[rVV10] Rh3Sn4, slab model of the (100) surface, slab thickness of about 12 Å: calculated band gap = 0.0 eV
[BLYP] ScPdNi2 (P4/mmm), neutral Pd vacancy, 32-atom cell (remark: doubtful): net spin moment of the cell = 1.753 μB
[DFT (PBEsol)] WCr3 (Fm-3m, cubic), (110) slab, 8.2 Å thick film: work function = 4.9 eV
[LC-ωPBE] BeZn2Hg2Te5 (Pm, monoclinic): median energy of the optical transitions = 9.695 eV
[DFT (r2SCAN)] Li6NCl3 (P-3m1, trigonal), (11-20) slab, 5.4 Å thick film: calculated band gap = 2.0 eV
[BEEF-vdW] RuPt (C2/m), Pd substituting for Pt, 1 in 18: density of states within about 0.4 eV of the Fermi level = 1.032 states/eV per atom
[HSE12] KNa2P (Pmmn), (100) surface, 14.7 Å film: calculated band gap = 0.9 eV
[DFT (PBEsol)] Ba2SrNBi (P2/m, monoclinic), Bi-site Si (SiBi), 1/6 substitution: lattice constant a = 5.216 Å, lattice constant b = 5.395 Å, lattice constant c = 5.455 Å, mean distance from the doped site to its 12 nearest neighbours = 3.724 Å, change in volume per atom = -1.412 %
[DFT (PBEsol)] PtPdNi2 (R3m): lowest optical phonon at the zone centre (negative if imaginary) = 67.89 cm⁻¹
[optPBE-vdW] CoTeBr (C2/m, monoclinic) (remark: doubtful): hole mass (harmonic mean over directions) = 1.883 m_e
[hybrid DFT (HSE06)] Ni3Si (Pm-3m, cubic), Ni-site Bi (BiNi), 1/24 substitution: substitution energy = 3.7 eV
[hybrid DFT (HSE06)] MgZr2Au3 (P4/mmm, tetragonal), (101) slab, 11.9 Å thick film: work function = 3.9 eV